Computed values

Within PBEsol, SnPbHg2 (Cmmm, #65) is found to have a Hg–neighbour distance averaged over the 12 closest atoms of 3.376 Å.

WN (P63mc, #186) was studied in r2SCAN+rVV10, where its mean density of states in a window of roughly ±0.4 eV centred on EF equals 0.630 states/eV per atom.